HSE06@PBE gives neutral P on the Al site in ordered In₀.₅Al₀.₅P (space group P4̄m2, No. 115) (32-atom supercell) a calculated width of the largest electronic gap close to EF of 0.840 eV and a calculated E_LUMO − E_HOMO of 0.807 eV. Measurements on In0.5Al0.5P (alloy, F-43m) find a smallest direct gap of 2.61 eV (film, 6e+17 carriers per cm³, p-type cladding layer in laser structure, photoreflectance).
HSE06 predicts that selenium (Se) (space group P3₁21, No. 152) has a calculated width of the largest electronic gap close to EF of 1.142 eV and a calculated E_LUMO − E_HOMO of 1.142 eV. When it is measured, the band gap is 1.8 eV (0 K).
PBEsol gives a neutral N vacancy (site 1 of 2) in beta-Ge3N4 (space group P63/m) (42-atom cell) a calculated width of the largest electronic gap close to EF of 1.219 eV and a calculated E_LUMO − E_HOMO of 0.000 eV.
HSE06@PBE gives ordered Sn₀.₅Si₀.₅O₂ (space group P2₁, No. 4) a calculated width of the largest electronic gap close to EF of 4.195 eV and a calculated E_LUMO − E_HOMO of 4.195 eV.